Simulation summary

Sr2AuBiO6 [C2/m, No. 12]
functional: MACE-MPA-0 (machine-learned potential)
E_form: -1.7 eV per atom